Calculated properties

With LAK on r2SCAN geometries, we obtain for an O atom (bonded to 2 In and 1 Zn; 3.11 Å from the defect) at an O vacancy holding one H (charge +1; as H on metal; the missing O was bonded to 2 In and 1 Zn; nearest metals Zn at 1.9 Å, In at 2.1 Å, In at 2.3 Å, Ga at 3.2 Å and Ga at 3.3 Å) in a-InGaZnO4 (cooling rate 270 K/ps) (remark: such values missed their lab check; a learned potential made the glass) a quadrupole coupling C_Q of ¹⁷O of 5.46 MHz.